HSE06 predicts that interstitial Si near the interface of SiO2 on Si3N4 (1.8 Å into the amorphous SiO2 from interface 1, bonded to 1 N + 2 O + 1 Si at charge +2, bonded to 2 O + 2 Si at charge 0) (remark: one site in one model; includes a wider rearrangement of the stack; the defect moves or rebonds away from this site; not converged with the cell's size; this method missed its lab check) has a trap energy ET − EV for the +2/0 transition, with respect to the a-Si3N4 valence band of 1.65 eV, a (+2/0) charge transition level below the CBM of amorphous Si3N4 of 2.79 eV, a trap energy ET − EV for the +2/0 transition, with respect to the a-SiO2 valence band of 4.06 eV and a (+2/0) charge transition level below the CBM of amorphous SiO2 of 3.41 eV.